Computed values

MgZnO2 in Pmc21, interstitial W, an ordered alloy by HSE06 (remark: this charge state isn't settled) -> nearest-neighbor W-O distance (charge state +6) 1.88 Å, nearest-neighbor W-O distance (charge state +5) 1.88 Å, nearest-neighbor W-O distance (charge state +4) 1.84 Å, nearest-neighbor W-O distance (charge state +3) 1.85 Å, nearest-neighbor W-O distance (charge state +2) 2.08 Å, nearest-neighbor W-O distance (charge state +1) 1.77 Å